Simulation summary

aqueous cleavage of the Ga-O bond of Ga(OH)2(H2O)-OZn(OH)(H2O)2 (a cluster model of an oxide of In, Ga, Zn or Sn, such as IGZO or ITO) by OH⁻, hydrolysis in 1 M etchant with 3 extra explicit solvent waters by B3LYP-D4/C-PCM (remark: this method missed its lab check; the metal has fewer neighbors than in many solids, so may react far more easily than its film; the metal may hold too few waters; ωB97M-V's barriers on metals are below measured ones; forms with a further bridge, which can be much lower, were left out) → Gibbs energy rise at 25 °C (between the two points that set ωB97M-V's barrier) 34.7 kJ/mol
H/Si(001)-(2×1) with ε∥ = +1.5%, reaction Si3H8(g) + H* → SiH3* + Si2H6(g) (exchange with a surface group; the molecule's Si atom gives one of its own H atoms to the leaving group, and takes the surface's) at a surface Si atom, periodic surface cell, 2.44 nm² by transition-state theory on r2SCAN+rVV10 (remark: not checked against measurements) → log10 of the rate of crossing the barrier in s⁻¹ (from the gas at 1 Torr, per free site, 400 °C) -10.2, log10 of the rate of crossing the barrier in s⁻¹ (from the gas at 1 Torr, per free site, 600 °C) -7.4, log10 of the rate of crossing the barrier in s⁻¹ (from the gas at 1 Torr, per free site, 800 °C) -5.6, log10 of the rate of crossing the barrier in s⁻¹ (from the gas at 1 Torr, per free site, 1000 °C) -4.4, log10 of the rate constant of crossing the barrier in s⁻¹ (from the adsorbed state, 400 °C) -1.2, log10 of the rate constant of crossing the barrier in s⁻¹ (from the adsorbed state, 600 °C) 2.1
CH3CH2I on Ru(0001) with 4.9 preadsorbed I atoms per nm², cell cross-section 1.02 nm^2 by rev-vdW-DF2 → net Bader charge on the adsorbate 0.09 e, work function change on adsorption -0.55 eV, highest harmonic wavenumber of the adsorbate 3064 cm-1
dissociation of adsorbed N2 into 2 adsorbed N on Al/Co-terminated CoAl(110) precovered with Al(CH3) at 5.5 per nm², cell cross-section 0.91 nm^2 by rev-vdW-DF2 (remark: not checked against measurements) → reaction energy (each species adsorbed separately) 0.00 eV